[r2SCAN+SOC] Ti2IrN [R-3m]: formation energy = -1.35 eV/atom